Crystal	Space group	Case	Theory	Work function [eV]
rhombohedral Mg8Au6Al	No. 148	(0001) facet	r2SCAN meta-GGA	3.38